AlC₂Ta₃ [#194], Ta-site W (W_{Ta}) (6-fold site), with 5.56% tungsten / r²SCAN / DOS near EF (about ±0.4 eV): 0.205 states/eV per atom
hexagonal graphite (carbon), neutral interstitial H atom (Hᵢ), 36-atom supercell, referenced to the pure elements / optB88-vdW (remark: doubtful: it includes the strain energy of another functional's geometry) / formation energy: 1.48 eV
In2AlGaSe2Te2 [Pm] / r²SCAN+D4 / formation energy referenced to the Pm phases of InGaSeTe and InAlSeTe: 18.49 meV atom⁻¹
Bi₄SeTe₅ [#10], free-standing 2D crystal, number of layers: 2 / HSE06 / EA: 4.46 eV
Cd6S3Se2Te [Cm], neutral S vacancy (site 1 of 3), 36-atom cell, from the pure elements / PET-OMat-S+D3(BJ) (machine-learned potential) / formation energy: 2.72 eV
AgAsBa [#194], (112̄0) surface, 9.0 Å thick film / LDA / EA: 3.18 eV
SbScSeTe₂ [#160], free-standing 2D crystal, number of layers: 3 / LDA (remark: doubtful) / work function Φ: 4.08 eV
barium iron tantalate [#123] / revTPSS / DOS near EF (about ±0.4 eV): 0.178 states/eV per atom / spin polarisation near the Fermi level: -45.65 % / maximum atom-resolved spin moment: 3.638 Bohr magnetons
trigonal tellurium, (0001) surface, 4.0 Å thick film / PBE / work function Φ: 4.14 eV; vs lab value: Te (P3121): work function = 4.8 eV (approximate value)
indium arsenide, (110) thin film, approximately 13 Å thick, with P on the outermost As sites / r²SCAN+D3(BJ)-ATM / calculated band gap: 0.77 eV
SnWO5 [Pm], V substituting for W (site 1 of 2), 1 in 4 / PBEsol (remark: doubtful: the moment doesn't fit the electron count, so bands are partly filled on this k-mesh) / total magnetic moment per cell: 0.883 Bohr magnetons / maximum atom-resolved spin moment: 0.099 Bohr magnetons
In₂SSe [#160] / r²SCAN+D4 / average volume per atom: 28.2 Å³/atom
GeSi5N8 [I-4], neutral O interstitial, 28-atom cell / HSE06@PBE / calculated largest eigenvalue gap in the neighborhood of the Fermi level: 4.685 eV / calculated energy gap between occupied and unoccupied states: 4.685 eV
Sb2S3 [C2/m] / PBEsol+D3(BJ) (remark: doubtful: it includes the strain energy of another functional's geometry) / E_form: -0.37 eV per atom; vs lab value: Sb2S3 (Pnma): formation enthalpy = -0.3269 eV/atom (298 K)
silica [#141], (100) surface, 3.5 Å thick film / r²SCAN+rVV10 (remark: doubtful: it includes the strain energy of another functional's geometry) / γ_surf: 1.24 J m-2; vs lab value: SiO2 (phase not stated): mean surface energy = 0.307 J/m² (silica)
CoRuTaTi [#99], (110) surface, 8.6 Å thick film / PBEsol / average distance from each atom to its closest neighbor: 2.530 Å / geometric slab thickness excluding atomic radii: 6.594 Å / minimum nearest-neighbour distance: 2.383 Å